* CuAu-I ordered In0.5Ga0.5As, Ir at the Ga position (IrGa), total spin moment of 1 μB in the +1 charge state and 2 μB in the 0 charge state: HSE06 (remark: the spin is unsure; such values missed their lab check) 0 K emission peak width (FWHM) for capture of a VBM hole by the 0 charge state 0.10 eV
* amorphous In-Ga-Zn oxide (In:Ga:Zn = 4:2:3), O atom (neighbours Zn at 1.90 Å (which has 4 O), Zn at 1.95 Å (4 O), In at 2.20 Å (5 O), In at 2.32 Å (6 O); 2.52 Å from the defect) at an O vacancy holding one H (charge -1; as H on metal; the missing O was bonded to 1 In, 1 Ga and 2 Zn; nearest metals In at 1.4 Å, In at 2.1 Å, In at 2.1 Å, Zn at 3.0 Å and Ga at 3.4 Å): r2SCAN (remark: such values missed their lab check; a learned potential made the glass; metals trap two of the electrons, and in HSE06 such forms are almost never as stable as charge +1) C_Q(¹⁷O) -1.79 MHz, EFG tensor asymmetry 0.30
* AbA-BcB-CaC-AbA stacked 4-layer WSe2, stacking written from the bottom layer up, anion sites capitalized, field D/ε0 applied normal to the layers, positive toward the top, no relaxation in the field, top vacuum referenced to bottom vacuum after subtracting the applied potential ramp: rev-vdW-DF2 (remark: not checked against measurements) electrostatic potential jump at a displacement field of 2 V/nm 4376.9 mV
* one Na atom on free-standing pristine monolayer InSe: r2SCAN+rVV10 (remark: this method missed its lab check; may not be converged) Eb at the lowest-energy site, relative to the free atom (positive = bound) 1.28 eV, ETS − E_free atom for penetration through the sheet 1.07 eV, adsorption energy at the most stable site relative to bulk Na, negative if more stable than the bulk -0.15 eV, relative energy of the pass-through transition state (zero: Na atom in its bulk) 2.21 eV
* Ta2N in P-31m, O migration by the interstitial mechanism, at the highest saddle for diffusion within the (001) plane, O next to 4 Ta: r2SCAN lower O vibrational frequency ħω normal to the jump path in a rigid host lattice 31 meV, higher vibrational energy ħω of O perpendicular to the migration path (host atoms fixed) 91 meV
* near-interface Si dangling bond (back bonds: 2 Si, 1 O) in Al2O3 on Si(001), 0.6 Å into the Si from interface 1, the upper (001) face of Si against Al2O3, total charge 0, reaction: Si• + H2O → Si-OH + H: HISS (remark: one path at one site in one model; the released atom ends up bonded, not free; an end point may not be fully relaxed; the path dips below its start; not checked against measurements) energy of reaction (final minus initial state) -0.54 eV
* Au in Fm-3m, free-standing 1.31 nm diameter [111] nanowire, 55 atoms per repeat: PBEsol on rescaled r2SCAN geometries (remark: not checked against measurements) energy ΔE above the bulk crystalline phase (T = 0 K) 0.409 eV per atom, (E − E_bulk)/A at 0 K (A the nominal surface area) 1.25 J/m^2
* α-PdCl2, (110) surface, reaction Pd* + 2 Cl* + CO(g) → Pd vacancy + PdCl2(CO)(g) at a top Pd atom (originally bonded to 4 Cl), 1.55 nm² surface cell: r2SCAN+rVV10 (remark: not checked against measurements) ΔE_rxn per atom removed (overall reaction) 3.40 eV
* otherwise hydrogen-covered germanium (110) surface, reaction SnH3* → SnH* + H2(g) (elimination from an adsorbed fragment; the group's H leaves with one of its own H atoms) at two bonded surface atoms (Ge-SnH3 and Ge-H), 1.36 nm² surface cell: HSE06-D3(BJ)//r2SCAN+rVV10 (remark: not checked against measurements; the surface rearranged as it relaxed) reaction energy ΔEr to the isolated products 0.50 eV, reaction energy ΔE before by-product desorption, products adsorbed 0.40 eV, energy cost of desorbing the gaseous product from the surface 0.11 eV
* a shorted capacitor of polar (Pca21) Hf0.5Zr0.5O2 (001) between Ta-ended TaN(111) electrodes, 8 cation planes thick, ordered alloy, rock-salt TaN strained to fit the film, abrupt single-domain model, polarization counted from cubic fluorite, polarized from bottom to top, with one O moved from the film's outermost layer into the electrode at the top interface, one per 79 Å², neutral cell: LDA on r2SCAN+rVV10 geometries (remark: not checked against measurements; an electrode reconstructed; the vacancy moved or changed its form; the defect is spread over several sites; an unfinished lab check has two electrodes in the wrong order) energy to transfer that O atom into the electrode 1.50 eV
* CH3C(O)CHC(CH2)O adsorbed on Mo(111): rev-vdW-DF2 smallest bond length between C of the adsorbate and Mo of the surface 2.26 Å, smallest bond length between O of the adsorbate and Mo of the surface 2.13 Å, d_max(C-C) within the adsorbate 1.51 Å, maximum C-O bond length within the adsorbate 1.38 Å
* H-transfer step CH3OH(ad) + hfac(ad) → CH3O(ad) + hfacH(ad) on the (111) facet of Rh, Hhfac: hexafluoroacetylacetone (enol), hfac: hexafluoroacetylacetonate: harmonic transition-state theory on rev-vdW-DF2 (remark: this method missed its lab check on barriers; a lower minimum lies just before the saddle; no saddle was found on the path) lg(kf/s⁻¹) at 200 °C, site-normalised, unit coverages 11.4, lg(kf/s⁻¹) at 300 °C, site-normalised, unit coverages 11.5, lg(kf/s⁻¹) at 400 °C, site-normalised, unit coverages 11.6
* InGaZnO4 quenched into the amorphous state at 3 K ps⁻¹, Ga atom (neighbours O at 1.82, 1.86, 1.86 and 1.96 Å; nearest metal In at 3.01 Å; 2.01 Å from the defect) at an O vacancy (charge +1; the missing O was bonded to 1 In, 1 Ga and 2 Zn; nearest metals In at 1.7 Å, Ga at 2.0 Å, Zn at 2.3 Å, Zn at 2.6 Å and Ga at 3.5 Å): HSE06 on r2SCAN geometries (remark: a learned potential made the glass; this form is never the stable one in HSE06) local s spin magnetization inside the PAW sphere -0.002 electrons, p spin population ρp inside the atom's PAW sphere 0.000 electrons, d component of the site-projected spin magnetisation (PAW sphere) 0.004 electrons
* gaseous GeMe3(OAc): PBE0-D3(BJ) d_Ge-C (central atom-ligand bond) 1.937 Å, d_min(Ge-O), central atom to ligand 1.850 Å, longest center-to-ligand Ge-O distance 2.896 Å, IAO atomic charge at the Ge center 1.21 e, atoms-in-molecules (AIM) charge of the central Ge atom 1.80 e
* silicon-rich a-SiN:H ([H] = 13 at.%, cell composition Si52N56H16), reaction Si-N + HF → Si-F + H-N of one molecule with one Si-N bond, one site selected for a low TS, d(Si–N) = 1.78 Å, neighbors: 3 N + 1 Si (attacked Si), 3 Si (leaving N), ∠Si–N–Si = 103°, 113° from this bond: r2SCAN+rVV10 (remark: the glass is a bond-switching model) ZPE correction to the energy of the reactant complex (relative to the isolated molecule and pristine glass) 0.07 eV
* HfAu in P4/nmm: r2SCAN + Boltzmann transport with electron-phonon scattering (remark: this method missed its lab check) phonon-limited electrical resistivity along a at 295 K 13.2 μΩ cm, electrical resistivity due to phonon scattering at 295 K, current along c 25.7 μΩ cm, phonon-limited resistivity 3/Tr(σ) at 295 K 15.8 μΩ cm, electron mean free path at 295 K, ρλ/ρph 9.22 nm
* RuTi in Pm-3m, #221, Al impurity, chemical potentials bounded by the elemental phases or spontaneous vacancy formation, competing compounds not considered: r2SCAN (remark: this method missed its lab check; this route is in doubt) activation energy for Ru-vacancy-mediated diffusion at equilibrium under Ru-rich conditions, referenced to the most stable site 10.33 eV, Ru-rich equilibrium activation enthalpy of diffusion via V_Ti, with its most stable site as the zero of energy 5.03 eV, Ti-rich equilibrium activation enthalpy of diffusion via V_Ru, with its most stable site as the zero of energy 5.49 eV, activation energy for Ti-vacancy-mediated diffusion at equilibrium under Ti-rich conditions, referenced to the most stable site 6.97 eV
* beta-Ga2O3 in C2/m, N on O's site next to a vacancy of O, charge +1, on the Ga site with 4 O at 1.84 to 1.87 Å, the O site with 4 Ga at 1.87 to 2.08 Å and the O site with 4 Ga at 1.87 to 2.08 Å: r2SCAN QTAIM charge of a single Ga atom 2.2 Å away from the defect centre 1.88 e, QTAIM charge of a single O atom 2.3 Å away from the defect centre -1.29 e, QTAIM charge of a single Ga atom 2.5 Å away from the defect centre 1.87 e, QTAIM charge of a single O atom 2.5 Å away from the defect centre -1.29 e, QTAIM charge of a single Ga atom 2.6 Å away from the defect centre 1.87 e, QTAIM charge of a single O atom 2.6 Å away from the defect centre -1.27 e
* β-Si3N4(10-10) with 4.5 NH2 and 4.5 NH per nm², surface N atom (bonded to H and Si, and to Si of the adsorbate; accepting an H bond from N, donating an H bond to N; 0.1 Å above the adsorbate-free surface's top heavy atom) beside the adsorbed product of the step N-H* + SiMe3(NMe2) → N-SiMe3* + HNMe2, coverage 0.76 per nm²: HSE06 ΔSCF on r2SCAN+rVV10 geometries (remark: its lab check passed, but had no case like this; the product may have lower forms) BE(N 1s) relative to E_vac of the surface prior to adsorption (single-line experimental calibration) 401.76 eV, N 1s CLS relative to the substrate component 0.36 eV
* first transition state in the aqueous cleavage of the Si-H bond of SiH2(GeH3)-H (a cluster model of SiGe) by F⁻, 3 further explicit waters, etchant at 1 mol/L, associative path; at this point: Si-F forms: ωB97M-V/SMD//B3LYP-D4 Wiberg bond order between the central Si and the leaving H 0.94, central Si atomic charge (IAO) 0.59 e, net atomic charge of the leaving H from IAO population analysis -0.16 e, Wiberg index for the partially formed Si-F bond 0.18
* amorphous In-Zn oxide (In:Zn = 1:2), O atom (bonded to 1 In and 3 Zn at 1.90 to 2.15 Å), defect-free, quenched sample 1: HSE06 on r2SCAN geometries (remark: such values missed their lab check; a learned potential made the glass) C_Q(¹⁷O) -2.77 MHz
* gas-phase reaction Co(Me-amd)2 → Co + CH3NC(CH3)N(CH3)N(CH3)C(CH3)NCH3, Me-amd: N,N'-dimethylacetamidinate: r2SCAN-D4//PBE0-D3(BJ) (remark: not checked against measurements; a ground state's spin is unsure) ΔH_298K of reaction 472.0 kJ/mol
* cleavage of adsorbed SiH2OC(CF3)(CHC(CF3)(O)) into surface-bound hexafluoroacetylacetonate and SiH2 on the (0001) face of ruthenium, hfac: hexafluoroacetylacetonate: harmonic transition-state theory on RPBE//rev-vdW-DF2 decadic logarithm of the forward rate coefficient in s⁻¹ at 200 °C 8.6, decadic logarithm of the forward rate coefficient in s⁻¹ at 300 °C 9.4, decadic logarithm of the forward rate coefficient in s⁻¹ at 400 °C 10.0, log10 of the backward rate constant in site⁻¹ s⁻¹ at 300 °C and unit coverages 8.4
* (101) face of alpha-cristobalite SiO2 carrying 4.9 hydroxyls per square nanometre as single silanols, N atom (in C9H17HfN2O3; bonded to 2 C and Hf; accepting an H bond from O; one of 2 alike) of the adsorbed product of the step O-Hf(C5H5)(NMe2)2* + O3 → O-Hf(NMe2)2(C5H5O3)* (earlier: HfCp(NMe2)3 binds at O-H and loses NMe2 as HNMe2), at a coverage of 0.61/nm²: HSE06 ΔSCF on r2SCAN+rVV10 geometries (remark: its lab check passed, but had no case like this; the product may have lower forms) BE(N 1s) relative to E_vac of the surface prior to adsorption (single-line experimental calibration) 403.53 eV